{"formula": "pristine Ru(0001)", "case": "band of the antisymmetric N-C stretch of CH3 bonded to N (mixed with the rock of CH3 bonded to N; the lower in wavenumber of 2 such; 2 modes per cell) at the reacting site after the step Ta(NMe2)5 → Ta(NMe2)4* + NMe2*, 1.0 nm² surface cell", "xc": "r2SCAN+rVV10", "remark": "not checked against measurements; the product may have lower forms", "integrated IR absorption intensity per cell, polarised along the surface normal [km/mol]": 0.2}
{"formula": "amorphous-phase GeSe", "case": "one He atom, guest in the most stable position of one cell, its centre 3.37 Å from the nearest atom of the empty glass, nearest guest–host pair He–Se at 3.42 Å", "xc": "PBE0-D3(BJ) on r2SCAN+rVV10 geometries", "remark": "not checked against measurements; a learned potential made the glass", "E(host + dissolved gas) − E(host) − E(free gas) [eV]": -0.03}
{"formula": "bare Ir(111)", "case": "ordered monolayer of the carboxylic acid C7H5F9O2 (R-COOH → RCOO* + ½ H2, R = 1H,1H,2H,2H-perfluorohexyl), 3.14 molecules per nm², 2 per cell", "xc": "optB88-vdW on rev-vdW-DF2 geometries", "remark": "this kind of calculation missed its lab check; such changes were mostly too negative; noisy by about 0.05 eV", "work-function modification Δϕ due to the coating [eV]": 0.11}
{"formula": "threefold-coordinated Si atom with one dangling bond and three C neighbours, near the interface between Al2O3 and 4H-SiC(0001)", "case": "0.8 Å into the 4H-SiC from interface 1, the Si face, (0001), of 4H-SiC against Al2O3, total charge 0, reaction: Si• + NH3 → Si-NH2 + H", "xc": "r2SCAN+rVV10", "remark": "one path at one site in one model; an end point may not be fully relaxed; the climb out of an intermediate well exceeds this barrier; more than one step, with one saddle converged; not checked against measurements", "reverse barrier [eV]": 1.18}
{"formula": "hydroxylated monoclinic HfO2(-111), with 2.3 terminal OH and 2.3 bridging OH per nm²", "case": "reaction O-H* + NbF5 → O-NbF4* + HF (first ligand exchange), 1.31 nm² cell", "xc": "r2SCAN+rVV10", "remark": "not checked against measurements", "overall reaction energy ΔE (isolated reactants → isolated products) [eV]": -2.28, "reaction energy ΔEr before product desorption, referenced to the separated reactants [eV]": -2.58, "gaseous product desorption energy [eV]": 0.30}
{"formula": "single Co atom adsorbed on Al(111) at a biaxial strain of −3%", "xc": "r2SCAN+rVV10", "remark": "not checked against measurements; the adatom is metastable, as it's lower once it enters or rearranges the surface; functionals disagree on its spin", "adatom migration barrier for hopping in the most favourable direction [eV]": 0.124}
{"formula": "a shorted capacitor of polar (Pca21) Hf0.5Zr0.5O2 (001) between Mo(110) electrodes", "case": "8 cation planes thick, ordered alloy, bcc Mo strained to fit the film, abrupt single-domain model, polarization counted from cubic fluorite, with Nb in place of all the outermost cations and 1/2 O added for each outermost cation at its top interface, at the top electrode", "xc": "LDA on r2SCAN+rVV10 geometries", "remark": "the same calculation in r2SCAN+rVV10 missed its lab check; includes any change in the interface's bonding", "n-type SBH difference between polarization states (away from minus toward the electrode) [eV]": 0.32}
{"formula": "O vacancy plus 2 H near the a-HfO2/a-SiO2 heterointerface, model 2", "case": "in the amorphous HfO2, 1.0 Å away from interface 1", "xc": "HISS", "remark": "one site in one model; a lower structure may be missing; the passivant doesn't stay bonded at the defect; a nearby site is lower; a lower state of another sort isn't counted; not checked against measurements", "total detachment energy of 2 H to free atoms, Fermi level at the valence band edge of amorphous HfO2 [eV]": 11.60, "total detachment energy of 2 H to free atoms, Fermi level at midgap of amorphous HfO2 [eV]": 5.24}
{"formula": "amorphous Ga2O3", "case": "Ga atom (bonded to 4 O; 3.55 Å from the defect) at an O vacancy (charge +2; the missing O was bonded to 3 Ga; nearest metals Ga at 1.7 Å, Ga at 2.1 Å, Ga at 2.8 Å, Ga at 3.1 Å and Ga at 3.6 Å)", "xc": "LAK on r2SCAN geometries", "remark": "such values missed their lab check; a learned potential made the glass; includes a lasting rearrangement of the glass", "NQCC C_Q for Ga-71 [MHz]": 18.1}
{"formula": "WC", "sg": "P-6m2, No. 187", "case": "bound P–vacancy pair, with the vacancy on the W site,, phosphorus with 3 C and 1 W in its coordination shell", "xc": "r²SCAN", "d_min(P-C) [Å]": 1.92, "d_min(P-W) [Å]": 2.40, "d(P–V_W) with the vacancy at the nearest ideal W site [Å]": 0.53}
{"formula": "the fourth intermediate in the aqueous cleavage of the Si-O bond of Si(NH2)2(OH)-OSiH3 (a cluster model of silicon oxynitride) by H3PO4 with H3O⁺", "case": "3 further explicit waters, etchant at 1 mol/L, its parts already together, associative path; at this point: adduct", "xc": "ωB97M-V/SMD//B3LYP-D4", "Si-O WBO (bond to leaving group)": 0.71, "intrinsic atomic orbital (IAO) charge on the Si center [e]": 1.87, "net atomic charge of the leaving O from IAO population analysis [e]": -1.02}
{"formula": "4H-SiC", "case": "complex of Mg on the Si site and Mg on the Si site (Mg_Si–Mg_Si), hk configuration on the Si sublattice, M = 2 μB (q = 0) and 3 μB (q = -1), metastable geometry in the 0 charge state", "xc": "DD-r2SCAN", "remark": "may be a broken-symmetry spin state; the spin is unsure; from an extrapolated curve; such barriers missed their lab check, and real ones can be far lower", "classical thermal barrier for hole capture from the 1D configuration-coordinate model, starting charge state -1 [eV]": 0.21}